With DFT-r2SCAN, we obtain for HfVTi₂N₄ (Pmm2) a density of states within about 0.2 eV of the Fermi level of 0.539 states/eV per atom.

With r2SCAN+D3(BJ), we obtain for SrPd (Cmcm) a density of states within about 0.2 eV of the Fermi level of 0.228 states/eV per atom and a mean Fermi velocity of 3.151 10⁵ m/s.

With DFT-PBEsol, we obtain for Ti₃S₃Se₂Te (R3) (at 1.5 GPa) a density of states within about 0.2 eV of the Fermi level of 0.331 states/eV per atom.

Calculations on BaAu2Cu3 (P6/mmm) with DFT-r2SCAN yield a density of states within about 0.2 eV of the Fermi level of 0.377 states/eV per atom, a Drude plasma energy (mean over directions) of 5.380 eV, a Drude plasma energy (in the basal plane) of 4.197 eV, a Drude plasma energy (along c) of 7.183 eV, a resistivity times mean free path, ρλ (mean over directions) of 13.55 10⁻¹⁶ Ω m² and a resistivity times mean free path, ρλ (in the basal plane) of 20.55 10⁻¹⁶ Ω m².